Simulation summary

Crystal	Case	Theory	Remark	Solution energy (taking up rock-salt CaO and giving off monoclinic HfO2) [eV per Ca]	Magnitude of the change on doping in the vacuum-level step [eV]
a free-standing (-111) film of 6 cation layers cut from monoclinic (P21/c) HfO2	bare, doped with 1 Ca for Hf and 1 O vacancy per 44 Å² cell, dopants in the middle layers	PBEsol on r²SCAN+rVV10 geometries	not checked against measurements	1.525	0.13